We ran MACE-MPA-0 (machine-learned potential) on CuBiO$_2$ (Pnma) and found that its cell volume per atom is 15.0 Å³/atom.
When an atomically thin sheet of CdO (cadmium(II) oxide) (-1.2% biaxial strain in its plane) is calculated with PBE, the mean nearest-neighbour distance is 2.231 Å, the thickness excluding van der Waals radii is 0.569 Å, the smallest first-neighbour distance of cadmium is 2.231 Å and the longest Cd–neighbour distance in the first coordination sphere is 2.231 Å.
When Y$_5$Ni$_2$Bi (I4/mcm) is calculated with PW91 (remark: doubtful: the average over energy may be far from the value at the Fermi level itself, and can even change the other way), the DOS within ~0.4 eV of E$_F$ is 1.025 states/eV per atom.
When zinc-blende SiGe (F-43m) is calculated with PBE, the calculated minimum direct band gap is 1.578 eV.
We ran LDA on Sr2HfRuO6 (I4/m) and found that its calculated band gap is 0.00 eV.
When Ta$_2$N$_2$PI (Pc) is calculated with PBE+D3(BJ), the DOS within ~0.4 eV of E$_F$ is 0.390 states/eV per atom.
When Zr$_6$AlSb (C2/m) (-2% biaxial strain in the (001) plane) is calculated with PBEsol, the DOS within ~0.2 eV of E$_F$ is 1.132 states/eV per atom, the elastic strain energy is 5.229 meV atom⁻¹ and the half-trace of the in-plane stress tensor (compression negative) is -1.876 GPa.
When SnO2 (Fddd) is calculated with PBEsol, the lowest zone-center optical phonon frequency (negative if imaginary) is -108.3 cm-1, the ⟨ε$_∞$⟩ is 3.024 and the long-wavelength refractive index n$_∞$ averaged over polarisation directions is 1.739. In experiments on SnO2 (P42/mnm), the electronic permittivity is 4.1 (approximate value). In experiments on SnO2 (tetragonal, P42/mnm), the refractive index is 1.997 (293 K).
When GePt$_3$S$_4$ (Pmmm) is calculated with LDA, the DOS within ~0.2 eV of E$_F$ is 0.198 states/eV per atom.
We ran r2SCAN on Ti$_3$Ta$_3$Ru$_4$Cu$_2$ (P-3m1) (+2.4% biaxial strain in the (0001) plane) (remark: doubtful) and found that its elastic strain energy is 18.30 meV atom⁻¹.
We ran r2SCAN on ZrTaMo$_2$Si$_4$ (Pmm2) and found that its DOS within ~0.2 eV of E$_F$ is 0.526 states/eV per atom.
When Al6P5N (P31m) (+2.4% biaxial strain in the (0001) plane, other dimensions held) is calculated with HSE06@PBE, the calculated band gap is 2.26 eV.